Compound  Case  Method  Remark  Result
AlH(CH3)2I on Al-terminated gamma-TiAl(110)  -  rev-vdW-DF2  an adsorbate has partly split; some starts fell apart, so it may be short-lived  d(I_ads–Ti_surf), shortest 3.20 Å; length of the longest Al-C bond within the adsorbed species 2.27 Å; intramolecular Al–H bond length of the adsorbed species 1.90 Å; intramolecular Al–I bond length of the adsorbed species 3.22 Å
clean Ru(0001)  Cl atom (bonded to 3 Ru of the surface; one of 2 alike) of reacted GaCl3 (split into ClGa (on Ru) and 2 × Cl (on Ru)), adsorbate coverage of 0.99 per nm²  PBEsol ΔSCF on r2SCAN+rVV10 geometries  its lab check passed, but had no case like this; other products may be lower  Cl 2p3/2 core-level binding energy relative to EF (calibrated against one experimental peak) 198.96 eV
the aqueous cleavage of the Si-O bond of Si(OH)3-OPO(OH)2 (a cluster model of phosphosilicate glass) by acid hydrolysis with H3O⁺  3 further explicit waters, etchant at 1 mol/L, associative path  ωB97M-V/SMD//B3LYP-D4  this method missed its lab check; probably too high, as the hydronium must stay beside the bond  electronic energy ΔE of the product complex referenced to the free reactants -57.2 kJ mol⁻¹
hydroxylated m-ZrO2(-111) with 4.5 bridging OH/nm²  band of the O-H stretch of weakly hydrogen-bonded OH bonded to two Zr (one mode per cell) at the reacting site after the step O-H* + MoO2Cl2 → O-MoO2Cl* + HCl, supercell cross-section 1.3 nm²  r2SCAN+rVV10  the product may have lower forms  mean internuclear distance r of the bonds taking part in the stretch 0.969 Å; Cartesian interatomic force constant along the bond 46.3 eV/Å²; H···O hydrogen bond distance 2.22 Å